* amorphous InGaZnO4 of low density (5.24 g/cm³), In atom (neighbours O at 2.12, 2.12, 2.15, 2.16 and 2.23 Å; nearest metal Zn at 3.19 Å; 3.91 Å from the defect) at an O vacancy holding one H (charge 0; as H on metal; the missing O was bonded to 1 In and 2 Zn; nearest metals Zn at 1.8 Å, In at 1.9 Å, Zn at 2.1 Å, Zn at 2.5 Å and Zn at 3.2 Å): LAK on r2SCAN geometries (remark: a learned potential made the glass; this form is never the stable one in HSE06) s-projected atomic spin population (PAW sphere) 0.002 electrons, n_p↑ − n_p↓ within the atomic PAW sphere 0.001 electrons, d component of the site-projected spin magnetisation (PAW sphere) 0.000 electrons